| Formula | Symmetry | System | Theory | Remark | Result |
|---|---|---|---|---|---|
| cubic BAs | F-43m | As vacancy | HSE06 | v_As(+1) can rearrange into a lower defect; v_As(0) can rearrange into a lower defect | (0/+) thermodynamic transition level above the valence band edge 0.87 eV; donor ionization energy (0/+) 0.96 eV |
| Hf3ZrO8 | P1 | neutral Zr vacancy, Zr-rich | r²SCAN | - | unrelaxed defect formation energy 18.51 eV; total moment difference (final − initial) 2 μB |
| (0 1 0) monoclinic InAl2As3 surface | Cc | InAlAs2 termination above As | r²SCAN+rVV10 | - | surface energy 0.8 J/m2 |
| orthorhombic YSI | Pmmn | - | r²SCAN+rVV10 | - | overall nucleus-to-nucleus thickness of the 2D sheet 6.68 Å; stacking period per layer in the parent crystal 9.16 Å; minimum interatomic separation between neighbouring layers 4.22 Å |
| alpha-Zr | P63/mmc | single hafnium impurity atom | r²SCAN | it replaces Zr | impurity solution energy relative to its pure element 0.00 eV; solution enthalpy at the solid solubility limit 0.09 eV; change in volume on solute incorporation -1.2 Å³ per solute atom; maximum binding energy between the solute and a neighbouring vacancy -0.04 eV |
| triclinic C19H13BrO3S | P-1 | - | r²SCAN+rVV10 | - | energy above hull (E_hull) 237 meV atom⁻¹; E_coh 5.24 eV atom⁻¹; crystal density 1.79 g/cc |
| (0 1 -1) triclinic CuSb6O8(SO4)2 surface | P-1 | O termination above OS | r²SCAN+rVV10 | - | surface energy 0.5 J/m2 |
| monoclinic IrI2Cl | C2/m | - | r²SCAN+rVV10 | - | exfoliation energy per unit area 13.8 meV/Å²; per-atom exfoliation energy 65 meV atom⁻¹; interlayer binding energy for an energetically more favourable stacking 14.8 meV/Å² |